Simulation summary

formula  case  method  remark  result
*NH3 → *NH2 + *H on CO*-precovered Mo(110), 7.1 CO* nm⁻²  lateral cell area: 1.12 nm²  optB88-vdW//rev-vdW-DF2  the same calculation in rev-vdW-DF2 missed its lab check on clean surfaces' barriers; the layer rearranges into a higher form than its reference, and a lower one may exist  activation energy (Ea) relative to the adsorbed reactant state 1.16 eV; activation energy of the reverse reaction from the separately adsorbed products 1.54 eV; change in apparent activation energy relative to the clean surface, both measured from the gas phase -0.08 eV
SiHF* → SiF* + H* on W(110)  -  RPBE//rev-vdW-DF2  -  activation energy (Ea) relative to the adsorbed reactant state 0.03 eV
CF2O* → CF2* + O* on Cu(111)  -  r2SCAN+rVV10//rev-vdW-DF2  the same calculation in rev-vdW-DF2 missed its lab check  activation energy (Ea) relative to the adsorbed reactant state 1.25 eV; TS energy vs. gas-phase reactant 0.99 eV
the reaction Al(CH3)F2* → AlF2* + CH3* on Al-terminated Al3Ta(110)  -  r2SCAN+rVV10//rev-vdW-DF2  the same calculation in rev-vdW-DF2 missed its lab check  activation energy (Ea) relative to the adsorbed reactant state 1.04 eV; TS energy vs. gas-phase reactant -1.33 eV
the reaction Rh(CH2CHCH)(CO)2* → Rh(CO)2* + CH2CHCH* on Si-terminated MnP-type RhSi(011) (axes b < a < c)  -  optB88-vdW//rev-vdW-DF2  the same calculation in rev-vdW-DF2 missed its lab check  activation energy (Ea) relative to the adsorbed reactant state 0.00 eV
the reaction SiF3* → SiF2* + F* on Si-terminated C49-TiSi2(021) (axes a < c < b)  -  optB88-vdW//rev-vdW-DF2  the same calculation in rev-vdW-DF2 missed its lab check  activation energy (Ea) relative to the adsorbed reactant state 0.79 eV
elementary step HCN* + * → CN* + H* on TaSi2(10-12) with Si termination  -  RPBE//rev-vdW-DF2  the surface itself rearranges  activation energy (Ea) relative to the adsorbed reactant state 1.10 eV; TS energy vs. gas-phase reactant -0.15 eV
the reaction Ir(acac)2* → Ir(CH3C(O)CHC(CH2)O)(acac)* + H* on Al/Ir-terminated IrAl(110)  acac: acetylacetonate  r2SCAN+rVV10//rev-vdW-DF2  the same calculation in rev-vdW-DF2 missed its lab check  activation energy (Ea) relative to the adsorbed reactant state 0.43 eV
Ti(NH2)Br* → TiBr* + NH2* on N/Ti-terminated TiN(100)  -  rev-vdW-DF2  this method missed its lab check  activation energy (Ea) relative to the adsorbed reactant state 1.95 eV
the reaction SiH2Cl2* → SiH2Cl* + Cl* on Ni-terminated δ-Ni2Si(100) (axes b < a < c)  -  RPBE//rev-vdW-DF2  it probably has a faster way to split  activation energy (Ea) relative to the adsorbed reactant state 0.69 eV; TS energy vs. gas-phase reactant -0.33 eV
reaction Ta((CH3)3CN)(N(CH3)2)2(NH2)* → Ta((CH3)3CN)(HN(CH3)2)(N(CH3)2)(NH)* on N-terminated ε-TaN(10-11)  -  r2SCAN+rVV10//rev-vdW-DF2  the same calculation in rev-vdW-DF2 missed its lab check  activation energy (Ea) relative to the adsorbed reactant state 0.95 eV
reaction cyclo[C(CH(CH3)2)CHCH2C(CH3)CHCH]* → cymene* + H* on Ru(10-11)  cymene: p-cymene  rev-vdW-DF2  this method missed its lab check; the saddle is mainly another motion than the bond's breaking  activation energy (Ea) relative to the adsorbed reactant state 0.39 eV
the reaction WO2I* → WOI* + O* on Si-terminated tetragonal WSi2(112)  -  rev-vdW-DF2  this method missed its lab check; the saddle has no imaginary mode on a rigid slab  activation energy (Ea) relative to the adsorbed reactant state 1.16 eV
the reaction Ti(CH3)Cl3* → Ti(CH2)Cl3* + H* on Al-terminated γ-TiAl(110)  -  RPBE//rev-vdW-DF2  -  activation energy (Ea) relative to the adsorbed reactant state 1.46 eV; TS energy vs. gas-phase reactant 0.33 eV
CH3NCH2_ads → CH2NCH2_ads + H_ads on silicon-terminated tetragonal MoSi2(112)  -  r2SCAN+rVV10//rev-vdW-DF2  the same calculation in rev-vdW-DF2 missed its lab check  activation energy (Ea) relative to the adsorbed reactant state 0.77 eV; TS energy vs. gas-phase reactant -1.06 eV
elementary step CH3NCH* + * → CH2NCH* + H* on NiSi2(111) with Si termination  -  rev-vdW-DF2  this method missed its lab check  activation energy (Ea) relative to the adsorbed reactant state 1.07 eV
the reaction AlHCl2* → AlHCl* + Cl* on Rh(111)  -  rev-vdW-DF2  this method missed its lab check  activation energy (Ea) relative to the adsorbed reactant state 0.17 eV; TS energy vs. gas-phase reactant -2.69 eV
COOH* decomposition to CO* + OH* on an Si-terminated PtSi(011) slab with axes labelled so that b < a < c  -  rev-vdW-DF2  this method missed its lab check  activation energy (Ea) relative to the adsorbed reactant state 0.62 eV
elementary step SiF2I* + * → SiFI* + F* on NbSi2(10-12) with Si termination  -  rev-vdW-DF2  this method missed its lab check  activation energy (Ea) relative to the adsorbed reactant state 0.57 eV
the reaction cyclo[CH(SiH3)CHCHCHCH]* → cyclo[CH(SiH2)CHCHCHCH]* + H* on Si-terminated IrSi(011) (axes b < a < c)  -  optB88-vdW//rev-vdW-DF2  the same calculation in rev-vdW-DF2 missed its lab check; it probably has a faster way to split; DFT didn't follow the whole path  activation energy (Ea) relative to the adsorbed reactant state 0.76 eV; TS energy vs. gas-phase reactant -0.81 eV
scission of surface-bound Ir(CH2CHCH2)(CO)3 into surface-bound Ir(CH2CHCH2)(CO)2 and CO on Ir(111)  -  RPBE//rev-vdW-DF2  a bond is so stretched that an adsorbate may be little more than its pieces; a ligand is bound by another atom than usual; it probably has a faster way to split  activation energy (Ea) relative to the adsorbed reactant state 0.00 eV
elementary step SiHF2* + * → SiHF* + F* on CoSi2(111) with Si termination  -  optB88-vdW//rev-vdW-DF2  the same calculation in rev-vdW-DF2 missed its lab check  activation energy (Ea) relative to the adsorbed reactant state 0.51 eV
B2* → 2 B* on Al/Rh-terminated RhAl(110)  -  r2SCAN+rVV10//rev-vdW-DF2  the same calculation in rev-vdW-DF2 missed its lab check; the barrier may be too low, as DFT didn't follow the whole path  activation energy (Ea) relative to the adsorbed reactant state 0.80 eV
reaction AlH3(N(CH3)3)* → AlH2(N(CH3)3)* + H* on Al/Ni-terminated NiAl(110) precovered with 3.2 CH2CHCH2 per nm²  lateral cell area: 0.94 nm²  rev-vdW-DF2  this method missed its lab check on clean surfaces' barriers  activation energy (Ea) relative to the adsorbed reactant state 0.14 eV; TS energy vs. gas-phase reactant -1.36 eV; change in apparent activation energy relative to the clean surface, both measured from the gas phase 0.48 eV
formation of CO* and H* from HCO* on the Mo/N-terminated β-Mo2N(001) slab  -  r2SCAN+rVV10//rev-vdW-DF2  the same calculation in rev-vdW-DF2 missed its lab check  activation energy (Ea) relative to the adsorbed reactant state 0.33 eV
reaction Al(iPr-amd)(C2H5)2* → Al(iPr-amd)(C2H5)* + C2H5* on Al-terminated θ-CuAl2(001)  iPr-amd: N,N'-diisopropylacetamidinate  optB88-vdW//rev-vdW-DF2  the same calculation in rev-vdW-DF2 missed its lab check  activation energy (Ea) relative to the adsorbed reactant state 0.76 eV; TS energy vs. gas-phase reactant -0.43 eV
the reaction cyclo[CH(SiCl3)CHCHCHCH]* → cyclo[CH(SiCl2)CHCHCHCH]* + Cl* on Ru/Si-terminated CsCl-type RuSi(110)  -  RPBE//rev-vdW-DF2  DFT didn't follow the whole path  activation energy (Ea) relative to the adsorbed reactant state 2.01 eV; TS energy vs. gas-phase reactant 2.06 eV
the reaction Si(CH3)2(OC(CH3)(CHC(CH3)(O)))* → Si(CH3)(OC(CH3)(CHC(CH3)(O)))* + CH3* on Ni(111)  -  rev-vdW-DF2  this method missed its lab check  activation energy (Ea) relative to the adsorbed reactant state 0.42 eV
dissociation of adsorbed AlCl into adsorbed Al and Cl on the Al-terminated RuAl(100) surface  -  r2SCAN+rVV10//rev-vdW-DF2  the same calculation in rev-vdW-DF2 missed its lab check  activation energy (Ea) relative to the adsorbed reactant state 0.33 eV; TS energy vs. gas-phase reactant -1.24 eV
the reaction CH3N(C)CHC* → CH3NC* + CHC* on Co(0001)  -  optB88-vdW//rev-vdW-DF2  the same calculation in rev-vdW-DF2 missed its lab check  activation energy (Ea) relative to the adsorbed reactant state 1.16 eV
reaction MoH2(Cp)* → MoH2* + (Cp)* on Si-terminated Mo3Si(110)  -  RPBE//rev-vdW-DF2  -  activation energy (Ea) relative to the adsorbed reactant state 2.47 eV
loss of one H atom from adsorbed CH3CH to the Al/Co-terminated CoAl(110) surface, leaving CH2CH* and H*  -  r2SCAN+rVV10//rev-vdW-DF2  the same calculation in rev-vdW-DF2 missed its lab check; the slab's lower magnetic state isn't used  activation energy (Ea) relative to the adsorbed reactant state 0.36 eV